DFT results

AgSnTe2 [Pmmn] was studied in r2SCAN+rVV10, where its bulk modulus B equals 59 GPa.
Within DFT (r2SCAN), Cs2KOsO6 [P-421m] is found to have a density ρ of 5.25 g/cm^3, a signed distance to the hull of all other phases (positive above) of 30 meV atom⁻¹ and an atomisation energy per atom of 4.16 eV atom⁻¹.
Within r2SCAN+DMFT at 600 K with a fixed double counting, rhombohedral Ir5Mn3Nb [R3] (double counting: fixed, kelvin: 600) is found to have a percentage of magnetic-ion-derived states at the poorer edge of the DMFT gap E_g, reported as 0 if E_g is zero or set by a wide band of 0.00 %.
Within DFT (r2SCAN), the (103) surface of Ni3CuAl4 [P4/mmm] (no spin) is found to have a surface energy σ of 1.81 J m-2.
trigonal ordered Sn0.75Si0.25 [P-3] was studied in DFT (r2SCAN), where its E_form equals 0.07 eV atom⁻¹.
tetragonal GaFe2Ge [P4/mmm] was studied in DFT (r2SCAN), where its elastic shear modulus equals 35 GPa and its Young's modulus equals 94 GPa.
orthorhombic CrGe3 [Pmma] was studied in DFT (r2SCAN), where its maximum on-site magnetic moment equals 3.54 μ_B, its volume magnetization μ_0M equals 0.00 T and its Fermi-level spin polarization magnitude equals 0.00 %.
Within r2SCAN+U, monoclinic VFeCoO5 [C2/c] is found to have a maximum on-site magnetic moment of 3.94 μ_B, a volume magnetization μ_0M of 0.00 T and a magnetic energy difference ΔE = E_other − E_FM (lowest-energy other order) of -79 meV per magnetic atom.
Within DFT (r2SCAN), tetragonal MoC [I41md] is found to have an E_form of -0.14 eV atom⁻¹. In the lab, MoC (simple hexagonal, P-6m2) shows a formation enthalpy of -8.4 kJ/mol (298 K).
Within DFT (r2SCAN), MgCoRh2 [Fm-3m] is found to have a maximum on-site magnetic moment of 2.44 μ_B, a volume magnetization μ_0M of 0.81 T, a Fermi-level spin polarization magnitude of 81 % and a magnetic energy difference ΔE = E_other − E_FM (lowest-energy other order) of 178 meV per magnetic atom.
Ta12W12Os5Au3 [Im-3] was studied in DFT (r2SCAN), where its elastic shear modulus equals 125 GPa and its Young's modulus equals 324 GPa.
orthorhombic CuBa2O3 [Immm] was studied in r2SCAN+U, where its energy lowering from the trial's own spin structure to the most stable one found, whether collinear or non-collinear equals 0.0 meV per magnetic atom, its noncollinear stabilization energy with the crystal structure held fixed equals 0.0 meV per magnetic atom, its energy lowering from the most stable collinear to a non-collinear spin structure equals 0.0 meV per magnetic atom, its E(lowest coplanar or collinear) − E(noncoplanar) equals 0.0 meV per magnetic atom, its net magnetization after relaxing the spin orientations equals 0.00 T and its m_net per magnetic atom (spins free to rotate) equals 0.00 μ_B.